Calculated properties

MS2 gives a Bi atom occupying a Ni lattice site (site 1 of 2) in BaNi4O8 [R-3m, rhombohedral] (25% Bi) a density of states within about 0.4 eV of the Fermi level of 0.037 states/eV per atom, a spin polarisation near the Fermi level of 99.55 %, a net spin moment of the cell of 3 μB and a largest spin moment on one atom of 0.857 μB.
r2SCAN gives a Pt atom occupying an Ir lattice site in Mg3Ir3ZnGa2 [P-62m, hexagonal] (1 in 9) a lattice constant a of 7.313 Å, a lattice constant c of 2.872 Å, a mean distance from the doped site to its 13 nearest neighbours of 2.819 Å and a change in volume per atom of 0.503 %.